Computed values

With DFT (PBEsol), we obtain for the (100) surface of CaBiS2Cl in C2/m (13.2 Å film) a VBM depth below vacuum of 5.45 eV. With DFT-LDA, we obtain for the YIr2B2 (010) surface in Fddd, no. 70 (4.6 Å thick film) a DOS near E_F (about ±0.2 eV) of 0.651 states/eV per atom. Calculations on Ge substituting for Cu in CaCuO2 in P4/mmm (1 in 8) with r2SCAN meta-GGA (remark: doubtful) yield an energy of substitution of -0.79 eV. Calculations on the IrAg2Zn8 (001) surface in Immm, no. 71 (11.3 Å thick film) with r2SCAN meta-GGA yield a ⟨d_NN⟩ of 2.568 Å, an extent of the slab's atomic coordinates along the surface normal of 10.31 Å and a closest atom–atom distance of 2.531 Å. With DFT-LDA, we obtain for neutral Ga on the Sb site in GaSb in P42/mnm, no. 136 (32-atom host supercell, Ga-rich regime) (remark: doubtful: it includes the strain energy of another functional's geometry) a formation enthalpy of 1.04 eV. Calculations on the Te (010) surface in P212121, no. 19 (17.0 Å thick film) with HSE06 hybrid DFT (remark: doubtful) yield a calculated direct gap E_g,dir of 1.097 eV. Experimentally, bulk Te (P3121) has a band gap of 0.34 eV (300 K). Calculations on Sr6HfO8 in Fm-3m, no. 225 with DFT (PBEsol) yield an effective mass of electrons of 0.46 m₀. Calculations on the RhNi2Zn3 (101) surface in P4/mmm, no. 123 (11.0 Å thick film) with vdW-DF3-opt2 yield a vacuum work function of 4.70 eV. Calculations on S substituting for Se (site 1 of 3) in Ag3PSe4 in Pmn21, no. 31 (on 1 of 16 sublattice sites) with HSE06 hybrid DFT yield an energy of substitution of -0.16 eV. With DFT (PBEsol), we obtain for MnCu3Al4 in P4/mmm a min. optical phonon freq. at Γ (imag. as negative) of 98.57 cm^-1. Calculations on a neutral Pt vacancy (next to 3 Se and 3 Te) in Pt2Se3Te in P1 (36-atom cell) with r²SCAN+D3(BJ) yield a mean radial shift ⟨Δr⟩ of the defect's first neighbours (negative if inward) of -0.090 Å and a maximum host-atom displacement Δr_max of 0.600 Å. Calculations on TaMnIr2 in P4/mmm, no. 123 with PBEsol+DMFT yield a maximum dynamically screened moment of a d shell in the paramagnetic state of 1.982 Bohr magnetons and a largest equal-time local magnetic moment of any d shell of 2.661 Bohr magnetons. With r²SCAN+rVV10, we obtain for a neutral F vacancy (site 4 of 4) in Ge2OF4 in Cc (28-atom cell) (remark: doubtful: the result may have an error that comes from the set-up or the analysis) a maximum spin magnetic moment on a single atom of 0.065 Bohr magnetons. Calculations on EuAgSeF in P4/nmm with HISS yield a maximum spin magnetic moment on a single atom of 6.854 Bohr magnetons. Calculations on the Ag2Cu2TeO6 (010) surface in C2/m, no. 12 (8.8 Å thick film) with r2SCAN meta-GGA (remark: not the ground state) yield a ⟨d_NN⟩ of 2.024 Å, an extent of the slab's atomic coordinates along the surface normal of 6.923 Å and a closest atom–atom distance of 1.923 Å. Calculations on Cd substituting for Cu in AgCu2O4 in C2/c, no. 15 (on 1 of 8 sublattice sites) with r²SCAN+SOC (remark: doubtful: it includes the strain energy of another functional's geometry) yield an energy of substitution of 0.34 eV.